Calculated properties

Compound & Symmetry & Theory & Remark & Formation energy [eV/atom] \\
\hline
GaAl$_3$N$_2$P$_2$ & Cmm2 & MACE-MPA-0 (machine-learned potential) & - & -0.7 \\
AgCuZnSiSe$_4$ & I$\bar{4}$ & DFT-PBEsol & - & -0.3 \\
LaSc$_3$Se$_4$O$_4$ & C2 & MACE-MPA-0 (machine-learned potential) & - & -2.5 \\
V$_6$CN$_5$ & P$\bar{3}$m1 & DFT-PBEsol & - & -1.1 \\
Zn2SnSiAs4 & I-42m & hybrid DFT (HSE06) & - & -0.3 \\
PbGe$_5$C$_2$ & Pmm2 & PET-OMAD-S (machine-learned potential) & - & 0.5 \\
TaNi$_6$Sn & P4/mmm & DFT (r2SCAN) & - & -0.2 \\
AuAg$_2$Sn & I$\bar{4}$m2 & DFT (r2SCAN) & - & 0.0 \\
HfGa$_2$Al$_3$ & P$\bar{4}$m2 & r²SCAN+SOC & - & -0.2 \\
Hg$_2$Zn$_5$S$_5$Te$_2$ & R3m & DFT (r2SCAN) & - & -0.6 \\
Ba$_2$InO$_3$Br & P4/nmm & hybrid DFT (HSE06) & doubtful: it includes the strain energy of another functional's geometry & -2.3 \\
K$_6$B$_2$Sb$_2$AsP & P1 & DFT (r2SCAN) & - & -0.4 \\